Relaxed structures from a DFT study of N on O's site in HfO2 (Pca21)

They can include metastable forms and reference structures, such as a clean host or a free molecule. Learned potentials proposed many of the starting structures, and made any amorphous part.

A periodic cell (Hf48NO95, charge -1), relaxed in HSE06:
144
Lattice="-5.2461 -10.0602 5.0588 -5.2461 5.0301 -10.1176 5.2461 -5.0301 -10.1176" pbc="T T T"
Hf -0.131 -1.14 -17.672
O -1.417 -4.859 -16.438
O -1.439 0.173 -16.438
O -0.727 -2.198 -15.887
Hf -2.456 -6.222 -15.155
Hf 0.17 -3.862 -15.169
Hf -2.451 -1.182 -15.17
O -3.837 -5.21 -13.912
O -1.218 -4.836 -13.907
O -3.84 -0.189 -13.911
O -1.214 0.18 -13.912
O -4.532 -7.874 -13.403
O -1.913 -7.193 -13.353
O -4.542 -2.857 -13.364
O 0.692 -2.87 -13.352
O -1.923 -2.164 -13.349
Hf -2.829 -8.937 -12.617
Hf -5.412 -6.217 -12.639
Hf -0.18 -6.211 -12.639
Hf -2.795 -3.856 -12.643
Hf 2.45 -3.851 -12.646
Hf -0.167 -1.17 -12.638
Hf -2.789 1.169 -12.648
N -4.001 -10.254 -11.382
O -1.347 -9.836 -11.389
O -4.037 -5.202 -11.384
O 1.216 -5.217 -11.379
O -1.408 -4.831 -11.379
O 3.842 -4.842 -11.388
O -4.028 -0.187 -11.379
O -1.407 0.191 -11.38
O -5.958 -7.213 -10.855
O -3.331 -7.838 -10.842
O -0.688 -7.177 -10.808
O -3.327 -2.856 -10.828
O 1.919 -2.862 -10.828
O -5.949 -2.167 -10.837
O -0.702 -2.164 -10.821
O -3.323 2.166 -10.837
Hf -2.489 -11.194 -10.154
Hf -5.046 -8.927 -10.137
Hf 0.176 -8.888 -10.118
Hf -2.449 -6.195 -10.111
Hf 2.803 -6.207 -10.104
Hf -5.077 -3.854 -10.114
Hf 0.173 -3.86 -10.115
Hf -2.451 -1.17 -10.11
Hf -5.071 1.183 -10.104
O -1.228 -9.862 -8.86
O -3.837 -5.212 -8.853
O 1.407 -5.221 -8.851
O -6.458 -4.848 -8.859
O 4.032 -4.829 -8.852
O -6.458 0.183 -8.852
O -1.212 0.188 -8.851
O -3.838 -10.255 -8.805
O -1.212 -4.829 -8.843
O -3.836 -0.187 -8.849
O -1.927 -12.227 -8.287
O -4.528 -7.889 -8.294
O 0.695 -7.897 -8.295
O -7.165 -7.199 -8.306
O -1.922 -7.186 -8.294
O 3.312 -7.211 -8.318
O -4.543 -2.861 -8.302
O 0.704 -2.862 -8.303
O -7.162 -2.175 -8.314
O -1.923 -2.165 -8.297
O -4.538 2.169 -8.297
Hf -0.188 -11.234 -7.594
Hf -2.796 -8.882 -7.578
Hf 2.454 -8.883 -7.58
Hf -5.41 -6.212 -7.591
Hf -0.171 -6.206 -7.584
Hf -8.042 -3.862 -7.598
Hf -2.794 -3.855 -7.581
Hf 2.455 -3.862 -7.585
Hf -5.422 -1.175 -7.581
Hf -0.169 -1.175 -7.584
Hf -2.798 1.183 -7.573
O -9.274 -5.221 -6.352
O 1.204 -10.254 -6.324
O -4.033 -10.248 -6.304
O -1.409 -9.868 -6.32
O -4.031 -5.222 -6.323
O 1.205 -5.22 -6.321
O -6.653 -4.84 -6.332
O -1.411 -4.84 -6.318
O -4.034 -0.203 -6.324
O -1.406 0.182 -6.327
O -0.708 -12.225 -5.778
O -3.323 -7.894 -5.76
O 1.91 -7.896 -5.774
O -5.944 -7.201 -5.782
O -0.705 -7.198 -5.77
O -8.573 -2.863 -5.798
O -3.327 -2.866 -5.769
O 1.911 -2.862 -5.777
O -5.95 -2.176 -5.773
O -0.706 -2.17 -5.775
O -3.314 2.127 -5.743
Hf 0.172 -13.92 -5.07
Hf -2.451 -11.235 -5.054
Hf 0.17 -8.895 -5.057
Hf -7.694 -6.202 -5.067
Hf -2.45 -6.205 -5.053
Hf -5.08 -3.862 -5.052
Hf 0.17 -3.857 -5.057
Hf -2.457 -1.171 -5.057
Hf -5.075 -8.886 -5.048
O -9.09 -5.215 -3.852
O -3.836 -10.25 -3.788
O -1.213 -9.874 -3.79
O -3.834 -5.219 -3.794
O -6.461 -4.857 -3.803
O -1.213 -4.842 -3.792
O -3.841 -0.2 -3.79
O -1.217 0.189 -3.801
O -7.162 -7.202 -3.254
O -1.917 -2.172 -3.252
O -1.924 -12.227 -3.245
O -4.538 -7.892 -3.243
O -1.917 -7.196 -3.24
O -4.541 -2.869 -3.24
O 0.708 -2.863 -3.249
Hf -2.792 -8.889 -2.524
Hf -5.414 -6.199 -2.525
Hf -0.166 -6.201 -2.524
Hf -2.79 -3.857 -2.525
Hf -0.171 -1.172 -2.536
O -4.032 -10.246 -1.269
O -1.409 -9.869 -1.263
O -4.008 -5.228 -1.266
O -1.399 -4.836 -1.263
O -3.327 -7.891 -0.716
O -5.961 -7.196 -0.735
O -3.323 -2.861 -0.721
O -0.698 -2.167 -0.724
Hf -2.444 -11.242 -0.004
Hf -5.083 -8.877 -0.005
Hf -2.45 -6.199 0.001
O -3.839 -10.25 1.249
O -3.839 -5.217 1.262
O -4.545 -7.89 1.802

A periodic cell (Hf48NO95, charge +1), relaxed in HSE06:
144
Lattice="-5.2461 -10.0602 5.0588 -5.2461 5.0301 -10.1176 5.2461 -5.0301 -10.1176" pbc="T T T"
Hf -0.185 -1.18 -17.709
O -1.442 -4.808 -16.441
O -1.388 0.217 -16.442
O -0.82 -2.206 -15.918
Hf -2.433 -6.222 -15.183
Hf 0.148 -3.859 -15.177
Hf -2.446 -1.098 -15.164
O -3.815 -5.27 -13.88
O -1.223 -4.843 -13.909
O -3.861 -0.194 -13.91
O -1.215 0.22 -13.898
O -1.906 -7.223 -13.382
O 0.695 -2.851 -13.378
O -1.927 -2.153 -13.374
O -4.549 -7.913 -13.34
O -4.561 -2.93 -13.286
Hf 2.444 -3.863 -12.658
Hf -2.797 -8.894 -12.643
Hf -5.414 -6.248 -12.571
Hf -0.178 -6.2 -12.642
Hf -2.788 -3.837 -12.62
Hf -0.17 -1.161 -12.64
Hf -2.797 1.181 -12.628
O -4.042 -10.265 -11.373
O -1.424 -9.883 -11.375
O -4.023 -5.224 -11.35
O 1.215 -5.212 -11.395
O -1.407 -4.842 -11.373
O 3.841 -4.835 -11.391
O -4.031 -0.192 -11.383
O -1.401 0.199 -11.378
O 1.917 -2.853 -10.857
O -0.705 -2.157 -10.851
O -3.324 -7.889 -10.828
O -5.949 -7.198 -10.792
O -0.713 -7.198 -10.846
O -3.318 -2.858 -10.814
O -5.962 -2.178 -10.843
O -3.323 2.165 -10.83
Hf -2.468 -11.24 -10.108
Hf -5.055 -8.889 -10.103
Hf 0.161 -8.894 -10.141
Hf -2.443 -6.202 -10.095
Hf 2.805 -6.211 -10.135
Hf -5.069 -3.852 -10.1
Hf 0.171 -3.835 -10.139
Hf -2.45 -1.164 -10.11
Hf -5.08 1.171 -10.118
O 1.422 -5.201 -8.88
O 4.03 -4.852 -8.858
O -1.205 -4.803 -8.855
O -3.835 -0.185 -8.855
O -6.461 0.18 -8.87
O -1.196 0.197 -8.858
O -3.841 -10.247 -8.848
O -1.215 -9.873 -8.844
O -3.82 -5.219 -8.821
O -6.451 -4.833 -8.833
O 0.748 -7.863 -8.437
O -1.92 -12.231 -8.302
O -4.507 -7.879 -8.294
O -7.164 -7.186 -8.273
O -1.846 -7.201 -8.279
O 3.341 -7.215 -8.35
O -4.524 -2.859 -8.29
O 0.722 -2.839 -8.341
O -7.165 -2.171 -8.306
O -1.92 -2.167 -8.305
O -4.545 2.167 -8.309
Hf -0.067 -6.16 -7.689
Hf -0.176 -11.249 -7.59
Hf -2.768 -8.878 -7.593
Hf 2.409 -8.874 -7.616
Hf -5.415 -6.2 -7.577
Hf -8.037 -3.857 -7.576
Hf -2.778 -3.863 -7.563
Hf 2.459 -3.837 -7.583
Hf -5.42 -1.165 -7.604
Hf -0.173 -1.177 -7.591
Hf -2.804 1.173 -7.581
O 1.219 -5.107 -6.361
O 1.239 -10.31 -6.314
O -4.017 -10.225 -6.321
O -1.388 -9.856 -6.286
O -9.28 -5.225 -6.32
O -4.066 -5.197 -6.297
O -1.406 -5.052 -6.314
O -6.663 -4.839 -6.309
O -4.048 -0.194 -6.326
O -1.419 0.177 -6.325
N 1.598 -7.708 -5.855
O 0.136 -7.332 -5.914
O -0.701 -12.22 -5.76
O -3.205 -7.865 -5.781
O -5.917 -7.194 -5.761
O -8.568 -2.882 -5.76
O -3.313 -2.892 -5.754
O 1.919 -2.829 -5.766
O -5.946 -2.15 -5.793
O -0.735 -2.219 -5.82
O -3.366 2.177 -5.784
Hf 0.171 -13.922 -5.051
Hf -5.057 -8.884 -5.051
Hf -7.698 -6.206 -5.051
Hf -2.465 -1.174 -5.06
Hf -2.463 -11.251 -5.042
Hf -2.581 -6.129 -4.978
Hf 0.168 -3.85 -5.046
Hf -5.111 -3.83 -5.046
Hf 0.181 -9.113 -4.95
O -3.83 -10.234 -3.789
O -9.086 -5.23 -3.792
O -3.873 -5.193 -3.77
O -6.467 -4.849 -3.783
O -1.239 -4.844 -3.8
O -3.848 -0.185 -3.807
O -1.22 0.188 -3.805
O -1.234 -9.935 -3.725
O -1.859 -7.248 -3.356
O -4.501 -7.855 -3.275
O 0.708 -2.855 -3.256
O -4.541 -2.848 -3.253
O -1.911 -2.16 -3.261
O -1.91 -12.237 -3.238
O -7.162 -7.211 -3.245
Hf -2.786 -8.894 -2.513
Hf -5.44 -6.214 -2.509
Hf -0.165 -6.225 -2.528
Hf -2.788 -3.825 -2.514
Hf -0.167 -1.164 -2.53
O -4.043 -10.243 -1.264
O -4.035 -5.225 -1.268
O -1.411 -4.857 -1.278
O -1.413 -9.875 -1.233
O -3.328 -2.856 -0.754
O -3.337 -7.881 -0.737
O -5.972 -7.213 -0.719
O -0.707 -2.179 -0.744
Hf -2.458 -11.225 0.03
Hf -5.08 -8.889 0.003
Hf -2.455 -6.202 0.003
O -3.841 -10.241 1.269
O -3.85 -5.22 1.265
O -4.541 -7.891 1.81

A periodic cell (Hf48NO95, charge +3), relaxed in HSE06:
144
Lattice="-5.2461 -10.0602 5.0588 -5.2461 5.0301 -10.1176 5.2461 -5.0301 -10.1176" pbc="T T T"
Hf -0.022 -1.064 -17.755
N -2.207 -2.364 -16.615
O -1.403 -4.894 -16.459
O -1.322 0.222 -16.437
O -0.912 -2.311 -16.007
Hf -2.445 -6.213 -15.155
Hf 0.205 -3.974 -15.161
Hf -2.451 -0.903 -15.047
O -3.873 -5.221 -13.916
O -1.235 -4.838 -13.913
O -3.851 -0.093 -13.855
O -1.197 0.256 -13.895
O -4.44 -2.783 -13.561
O -1.917 -7.19 -13.37
O 0.696 -2.854 -13.415
O -1.905 -2.148 -13.447
O -4.541 -7.922 -13.343
Hf -2.79 -3.843 -12.657
Hf 2.435 -3.842 -12.676
Hf -2.748 -8.871 -12.631
Hf -5.416 -6.243 -12.607
Hf -0.181 -6.223 -12.636
Hf -0.165 -1.173 -12.629
Hf -2.8 1.257 -12.575
O -4.002 -10.248 -11.367
O -1.399 -9.868 -11.362
O -4.023 -5.205 -11.398
O 1.224 -5.225 -11.393
O -1.403 -4.837 -11.387
O 3.825 -4.795 -11.4
O -4.038 -0.174 -11.369
O -1.421 0.185 -11.382
O 1.896 -2.874 -10.864
O -3.358 -2.828 -10.908
O -5.96 -2.197 -10.88
O -0.726 -2.18 -10.858
O -3.309 -7.875 -10.843
O -5.941 -7.174 -10.803
O -0.688 -7.2 -10.834
O -3.351 2.202 -10.81
Hf 2.736 -6.116 -10.207
Hf -2.446 -11.233 -10.105
Hf 0.165 -8.893 -10.104
Hf -5.028 -8.835 -10.102
Hf -2.437 -6.187 -10.105
Hf -5.076 -3.874 -10.123
Hf 0.146 -3.845 -10.106
Hf -2.472 -1.164 -10.116
Hf -5.079 1.185 -10.13
O -3.829 -5.215 -8.862
O 4.037 -4.926 -8.882
O -6.469 -4.823 -8.855
O -1.205 -4.849 -8.851
O -6.485 0.187 -8.893
O -1.234 0.199 -8.857
O -3.844 -10.245 -8.848
O -1.22 -9.868 -8.83
O 1.423 -5.236 -8.846
O -3.861 -0.167 -8.847
O -1.916 -12.224 -8.303
O -4.519 -7.867 -8.3
O 0.797 -7.929 -8.272
O -7.17 -7.162 -8.286
O -1.876 -7.215 -8.312
O -4.524 -2.868 -8.325
O 0.714 -2.864 -8.309
O -7.166 -2.156 -8.321
O -1.916 -2.18 -8.327
O -4.586 2.198 -8.314
O 3.303 -7.182 -7.881
Hf 2.466 -9.119 -7.716
Hf -0.198 -11.254 -7.574
Hf -2.796 -8.884 -7.577
Hf -5.412 -6.18 -7.588
Hf -0.15 -6.232 -7.591
Hf -8.048 -3.85 -7.592
Hf -2.776 -3.871 -7.579
Hf 2.447 -3.863 -7.565
Hf -5.402 -1.216 -7.591
Hf -0.189 -1.166 -7.597
Hf -2.806 1.184 -7.59
O -4.051 -10.251 -6.315
O 1.223 -10.048 -6.306
O -1.458 -9.909 -6.298
O -9.277 -5.196 -6.306
O -4.018 -5.229 -6.326
O 1.225 -5.229 -6.283
O -1.386 -4.874 -6.324
O -6.645 -4.818 -6.319
O -4.014 -0.223 -6.324
O -1.428 0.195 -6.326
O -3.301 -7.9 -5.764
O -5.958 -7.201 -5.788
O -0.593 -7.247 -5.803
O -3.314 -2.88 -5.772
O 1.935 -2.888 -5.75
O -8.604 -2.804 -5.804
O -5.939 -2.177 -5.764
O -0.71 -2.167 -5.784
O -3.439 2.209 -5.796
O -0.7 -12.199 -5.749
Hf 0.17 -13.889 -5.06
Hf -5.082 -8.882 -5.053
Hf -7.666 -6.181 -5.059
Hf -2.437 -6.211 -5.052
Hf -5.054 -3.868 -5.051
Hf -2.44 -1.196 -5.056
Hf -2.506 -11.273 -5.043
Hf -0.001 -8.978 -4.973
Hf 0.147 -3.831 -5.04
O -3.861 -10.262 -3.786
O -1.264 -9.922 -3.755
O -9.05 -5.189 -3.794
O -3.811 -5.234 -3.797
O -1.206 -4.858 -3.792
O -6.444 -4.84 -3.782
O -3.862 -0.206 -3.802
O -1.241 0.186 -3.797
O -1.908 -12.279 -3.25
O -4.541 -7.889 -3.25
O -1.861 -7.258 -3.283
O -7.179 -7.188 -3.244
O -4.538 -2.872 -3.224
O 0.682 -2.824 -3.219
O -1.924 -2.159 -3.217
Hf -2.826 -8.9 -2.514
Hf -5.415 -6.211 -2.517
Hf -0.156 -6.204 -2.531
Hf -2.789 -3.861 -2.518
Hf -0.175 -1.147 -2.507
O -4.046 -10.264 -1.257
O -1.418 -9.877 -1.263
O -4.029 -5.207 -1.271
O -1.398 -4.852 -1.283
O -3.359 -7.901 -0.732
O -5.986 -7.216 -0.72
O -3.297 -2.874 -0.645
O -0.747 -2.13 -0.632
Hf -2.449 -6.247 -0.054
Hf -2.467 -11.221 0.015
Hf -5.099 -8.9 0.01
O -3.903 -5.353 1.227
O -3.853 -10.245 1.272
O -4.572 -7.917 1.835

A periodic cell (Hf48NO95, charge +4, net moment 1 μB), relaxed in HSE06:
144
Lattice="-5.2461 -10.0602 5.0588 -5.2461 5.0301 -10.1176 5.2461 -5.0301 -10.1176" pbc="T T T"
Hf -0.162 -1.108 -17.815
O -1.373 0.126 -16.423
N -1.804 -3.341 -16.123
O -0.877 -2.398 -15.952
O -2.999 -2.821 -15.86
Hf -2.589 -6.412 -14.957
Hf -2.499 -0.889 -15.009
Hf 0.372 -3.902 -14.947
O -1.217 -4.907 -14.043
O -3.864 -5.167 -13.904
O -1.218 0.254 -13.878
O -3.852 -0.095 -13.816
O -4.439 -7.807 -13.48
O -4.481 -2.78 -13.474
O -1.847 -2.158 -13.435
O -1.896 -7.244 -13.275
O 0.768 -2.847 -13.267
Hf -2.813 -8.949 -12.619
Hf -5.431 -6.223 -12.628
Hf -0.145 -6.211 -12.61
Hf -2.786 -3.806 -12.646
Hf 2.535 -3.835 -12.565
Hf -0.159 -1.13 -12.586
Hf -2.807 1.272 -12.538
O -4.064 -10.285 -11.388
O -1.42 -9.877 -11.379
O -4.012 -5.227 -11.406
O 1.235 -5.22 -11.359
O -1.392 -4.827 -11.435
O 3.87 -4.843 -11.356
O -1.403 0.191 -11.367
O -4.051 -0.167 -11.33
O -5.951 -7.222 -10.851
O -3.341 -2.837 -10.899
O -5.954 -2.205 -10.853
O -3.326 -7.909 -10.844
O -0.698 -7.185 -10.839
O 1.956 -2.874 -10.779
O -0.701 -2.162 -10.832
O -3.355 2.181 -10.766
Hf 0.115 -8.914 -10.184
Hf -5.076 -3.907 -10.153
Hf -2.431 -11.224 -10.086
Hf -5.042 -8.863 -10.095
Hf -2.446 -6.197 -10.135
Hf 2.774 -6.207 -10.116
Hf 0.178 -3.843 -10.103
Hf -2.461 -1.164 -10.098
Hf -5.1 1.179 -10.061
O -3.83 -5.232 -8.875
O -6.451 -4.856 -8.875
O -1.224 -4.831 -8.875
O 4.018 -4.798 -8.856
O -3.846 -10.256 -8.845
O -1.216 -9.863 -8.849
O 1.397 -5.226 -8.818
O -3.845 -0.197 -8.814
O -1.229 0.21 -8.842
O -6.476 0.174 -8.679
O -4.511 -2.901 -8.372
O -1.881 -12.22 -8.292
O -4.524 -7.887 -8.301
O 0.684 -7.891 -8.34
O -7.167 -7.164 -8.277
O -1.906 -7.184 -8.308
O 3.323 -7.181 -8.327
O 0.708 -2.865 -8.281
O -7.129 -2.205 -8.345
O -1.922 -2.18 -8.32
O -4.568 2.186 -8.278
Hf 2.335 -8.906 -7.868
Hf -0.152 -11.243 -7.59
Hf -2.778 -8.871 -7.581
Hf -5.396 -6.19 -7.586
Hf -0.184 -6.176 -7.592
Hf -8.032 -3.89 -7.629
Hf -2.774 -3.887 -7.604
Hf 2.438 -3.845 -7.573
Hf -5.342 -1.307 -7.619
Hf -0.194 -1.165 -7.595
Hf -2.825 1.195 -7.567
O 1.377 -10.141 -6.37
O -4.004 -10.24 -6.308
O -1.369 -9.872 -6.321
O -9.248 -5.242 -6.335
O -4.019 -5.195 -6.331
O 1.219 -5.243 -6.261
O -6.616 -4.788 -6.327
O -1.401 -4.85 -6.312
O -4.176 -0.124 -6.298
O -1.473 0.17 -6.306
O -3.42 -2.783 -5.865
O -0.67 -12.202 -5.783
O -3.301 -7.885 -5.773
O -5.963 -7.192 -5.781
O -0.601 -7.223 -5.786
O -8.592 -2.905 -5.833
O -0.727 -2.178 -5.778
O -6.061 -1.996 -5.79
O 1.931 -2.903 -5.74
O -3.369 2.209 -5.734
Hf 0.167 -13.926 -5.098
Hf -7.674 -6.179 -5.063
Hf -5.071 -3.837 -5.066
Hf -2.453 -11.228 -5.044
Hf -5.072 -8.877 -5.043
Hf 0.111 -8.945 -5.027
Hf -2.438 -6.213 -5.037
Hf 0.144 -3.827 -5.022
Hf -2.432 -1.215 -5.034
O -3.844 -10.253 -3.792
O -1.213 -9.871 -3.795
O -9.125 -5.215 -3.809
O -3.844 -5.187 -3.841
O -1.21 -4.851 -3.755
O -6.482 -4.822 -3.796
O -1.206 0.186 -3.771
O -3.771 -0.183 -3.73
O -4.537 -7.881 -3.263
O -4.524 -2.837 -3.268
O -1.909 -2.195 -3.259
O -1.905 -12.232 -3.236
O -7.196 -7.181 -3.241
O -1.904 -7.213 -3.245
O 0.708 -2.828 -3.233
Hf -2.815 -8.895 -2.524
Hf -5.429 -6.221 -2.543
Hf -0.17 -6.206 -2.485
Hf -2.79 -3.881 -2.508
Hf -0.165 -1.174 -2.515
O -4.058 -10.262 -1.267
O -1.414 -9.89 -1.278
O -4.053 -5.222 -1.32
O -1.425 -4.856 -1.188
O -3.35 -7.912 -0.738
O -5.971 -7.212 -0.733
O -3.334 -2.894 -0.675
O -0.72 -2.171 -0.702
Hf -2.465 -11.241 0.006
Hf -5.101 -8.901 0.006
Hf -2.454 -6.288 -0.015
O -3.841 -10.254 1.247
O -3.898 -5.283 1.164
O -4.525 -7.894 1.8

A periodic cell (Hf48NO95, charge +5), relaxed in HSE06:
144
Lattice="-5.2461 -10.0602 5.0588 -5.2461 5.0301 -10.1176 5.2461 -5.0301 -10.1176" pbc="T T T"
Hf -0.171 -1.186 -17.732
O -1.454 -4.847 -16.424
O -1.389 0.223 -16.44
O -0.715 -2.155 -15.906
Hf -2.44 -6.258 -15.16
Hf 0.135 -3.871 -15.177
Hf -2.406 -1.12 -15.152
O -1.242 -4.841 -13.887
O -3.838 -0.191 -13.91
O -1.211 0.195 -13.894
O -3.854 -5.252 -13.808
O -4.496 -7.948 -13.462
O -1.916 -7.236 -13.397
O 0.717 -2.868 -13.394
O -1.89 -2.161 -13.367
O -4.478 -2.842 -13.269
Hf -2.788 -8.95 -12.678
Hf 2.448 -3.915 -12.711
Hf -0.185 -6.224 -12.647
Hf -0.156 -1.207 -12.632
Hf -2.778 1.198 -12.627
Hf -2.708 -3.822 -12.543
Hf -5.165 -6.457 -12.327
O -4.024 -10.246 -11.427
O 1.228 -5.269 -11.397
O 3.858 -4.807 -11.398
O -4.008 -0.174 -11.366
O -1.365 0.19 -11.368
O -1.445 -9.864 -11.286
O -3.966 -5.148 -11.29
O -1.374 -4.852 -11.346
O -3.514 -7.735 -11.031
O 1.879 -2.933 -10.947
O -0.68 -2.169 -10.86
O -0.758 -7.228 -10.826
O -3.286 -2.832 -10.785
O -5.966 -2.169 -10.839
O -3.308 2.168 -10.825
O -5.997 -7.233 -10.685
Hf 0.172 -3.891 -10.17
Hf -2.448 -11.33 -10.116
Hf -5.103 -8.975 -10.137
Hf 0.144 -8.891 -10.052
Hf -2.45 -6.198 -10.095
Hf 2.808 -6.185 -10.121
Hf -5.043 -3.792 -10.085
Hf -2.436 -1.15 -10.092
Hf -5.067 1.188 -10.1
O -6.477 -4.825 -8.954
O -3.874 -10.297 -8.933
O 1.377 -5.183 -8.856
O 4.004 -4.802 -8.861
O -3.834 -5.222 -8.796
O -1.2 -4.816 -8.841
O -3.833 -0.194 -8.846
O -6.475 0.207 -8.843
O -1.193 0.183 -8.839
O -1.223 -9.895 -8.636
O 0.947 -2.669 -8.538
O -1.875 -12.292 -8.351
O -4.524 -7.888 -8.36
O 0.703 -7.877 -8.281
O -7.178 -7.159 -8.278
O -1.908 -7.217 -8.339
O 3.314 -7.175 -8.308
O -4.513 -2.858 -8.279
O -7.157 -2.179 -8.321
O -1.852 -2.202 -8.31
O -4.549 2.16 -8.302
Hf -2.896 -8.912 -7.794
Hf -0.141 -6.16 -7.675
Hf -0.101 -11.374 -7.58
Hf 2.459 -8.882 -7.605
Hf -5.431 -6.18 -7.615
Hf -8.023 -3.886 -7.618
Hf -2.785 -3.858 -7.557
Hf 2.476 -3.859 -7.579
Hf -5.43 -1.164 -7.584
Hf -0.169 -1.18 -7.565
Hf -2.812 1.172 -7.577
O -3.903 -10.193 -6.346
O 1.155 -10.206 -6.294
O -4.018 -5.262 -6.263
O -9.259 -5.209 -6.344
O 1.218 -5.225 -6.344
O -1.358 -4.96 -6.297
O -6.632 -4.846 -6.349
O -4.052 -0.206 -6.323
O -1.417 0.16 -6.332
N -1.867 -8.54 -5.888
O -8.668 -2.795 -5.883
O -0.842 -12.064 -5.772
O 1.9 -7.808 -5.782
O -0.909 -7.542 -5.798
O -5.842 -7.227 -5.797
O -3.316 -2.914 -5.75
O 1.901 -2.841 -5.83
O -5.975 -2.178 -5.78
O -0.714 -2.22 -5.822
O -3.35 2.143 -5.789
O -3.083 -7.907 -5.669
Hf 0.162 -13.911 -5.107
Hf -7.678 -6.22 -5.066
Hf -2.473 -1.194 -5.059
Hf -5.118 -8.934 -5.013
Hf -5.093 -3.84 -5.039
Hf 0.203 -3.845 -5.037
O -1.551 -9.461 -4.916
Hf 0.527 -8.877 -4.867
Hf -2.503 -5.973 -4.895
Hf -2.675 -11.506 -4.842
O -9.101 -5.242 -3.855
O -6.468 -4.849 -3.778
O -1.22 -4.799 -3.77
O -3.868 -0.214 -3.821
O -1.225 0.149 -3.813
O -3.816 -10.156 -3.741
O -3.856 -5.142 -3.71
O -4.526 -7.802 -3.302
O -7.164 -7.206 -3.253
O -1.871 -7.181 -3.256
O 0.72 -2.866 -3.252
O -1.759 -12.152 -3.16
O -4.547 -2.845 -3.238
O -1.923 -2.156 -3.231
Hf -5.439 -6.187 -2.486
Hf -0.161 -6.148 -2.467
Hf -0.157 -1.18 -2.524
Hf -2.855 -8.76 -2.432
Hf -2.815 -3.774 -2.431
O -1.343 -9.93 -1.549
O -4.037 -10.23 -1.251
O -4.055 -5.209 -1.212
O -1.399 -4.831 -1.247
O -3.354 -7.877 -0.698
O -5.961 -7.228 -0.737
O -0.718 -2.162 -0.718
O -3.364 -2.86 -0.65
Hf -2.479 -11.2 -0.037
Hf -5.122 -8.931 0.002
Hf -2.456 -6.172 0.03
O -3.845 -10.264 1.247
O -3.845 -5.232 1.304
O -4.535 -7.941 1.778
